Computed values

1. FePt$_4$AgGa$_2$ (space group P4/mmm): MACE-MPA-0 (machine-learned potential) (remark: not the ground state) lowest zone-centre optic mode frequency (negative when imaginary) 56.58 1/cm
2. ScIr$_2$Co (space group P4/mmm): SevenNet-l3i5 (machine-learned potential) lowest zone-centre optic mode frequency (negative when imaginary) 110.2 1/cm